First-principles data

CTe2 [P63/mmc, no. 194]
functional: rev-vdW-DF2
remark: doubtful: it includes the strain energy of another functional's geometry
structural energy difference relative to the Ibam form: 299.9 meV atom⁻¹